{"compound": "WGeC₂", "space_group": "R3m", "method": "PBEsol", "formation energy from the elements [eV per atom]": 0.61}
{"compound": "RuPd₃", "space_group": "Pm3̄m", "method": "PBE", "formation energy from the elements [eV per atom]": 0.20}
{"compound": "Sr4TeO3", "space_group": "Pm-3m", "method": "LDA", "formation energy from the elements [eV per atom]": -2.14}
{"compound": "B1 HfC", "method": "r²SCAN", "formation energy from the elements [eV per atom]": -1.14, "experiment": "formation enthalpy -209.6 kJ/mol"}
{"compound": "InGaN₂", "space_group": "P3m1", "method": "PBE", "remark": "doubtful: it includes the strain energy of another functional's geometry", "formation energy from the elements [eV per atom]": -0.08}
{"compound": "Ru₃Rh", "space_group": "P6̄m2", "method": "PBE", "remark": "doubtful: it includes the strain energy of another functional's geometry", "formation energy from the elements [eV per atom]": 0.01}
{"compound": "WVN2", "space_group": "P-6m2", "method": "r²SCAN", "formation energy from the elements [eV per atom]": -0.83}
{"compound": "MoRu₂Al", "space_group": "Fm3̄m", "method": "r²SCAN", "formation energy from the elements [eV per atom]": -0.36}
{"compound": "CaMgGe2O6", "space_group": "R-3", "method": "PBE", "formation energy from the elements [eV per atom]": -2.17}
{"compound": "HfWSi", "space_group": "P3m1", "method": "PBE", "formation energy from the elements [eV per atom]": 0.05}
{"compound": "TaNbN₂", "space_group": "P6̄m2", "system": "m/n superlattice, m = 2, n = 2", "method": "revPBE", "remark": "doubtful: it includes the strain energy of another functional's geometry", "formation energy from the elements [eV per atom]": -1.21}
{"compound": "ZrTi₃N₄", "space_group": "Pm3̄m", "method": "LDA", "formation energy from the elements [eV per atom]": -2.12}